DFT results

Task: estimate the r²SCAN+rVV10 shifted to the HSE06 gap result for SrHfS3 [R-3].
Answer: refractive index n (λ → ∞) 2.38, electronic contribution to the dielectric constant 5.68, 589 nm refractive index 2.53, optical birefringence (λ → ∞) 0.024, refractive-index anisotropy at 589 nm 0.031 and Abbe no. 12

Q: What does r²SCAN+rVV10 shifted to the HSE06 gap give for RbPu2Br6 [P-31m]?
A: The refractive index n (λ → ∞) is 2.35, the electronic contribution to the dielectric constant is 5.54, the 589 nm refractive index is 1.88, the optical birefringence (λ → ∞) is 1.294, the refractive-index anisotropy at 589 nm is 0.221 and the threshold energy for direct absorption of 1 per micrometer is 0.65 eV.

Task: estimate the r²SCAN+rVV10 shifted to the HSE06 gap result for AgCl2 [C2/m].
Answer: refractive index n (λ → ∞) 2.84, electronic contribution to the dielectric constant 8.05, optical birefringence (λ → ∞) 1.513, refractive-index anisotropy at 589 nm 1.862, threshold energy for direct absorption of 1 per micrometer 1.48 eV and computed energy difference ΔE (absorption onset minus band gap) 0.05 eV

Task: estimate the r²SCAN+rVV10 shifted to the HSE06 gap result for Ag3ZrBr7 [Cm].
Answer: refractive index n (λ → ∞) 2.09, electronic contribution to the dielectric constant 4.36, 589 nm refractive index 2.19, optical birefringence (λ → ∞) 0.052, refractive-index anisotropy at 589 nm 0.066 and Abbe no. 13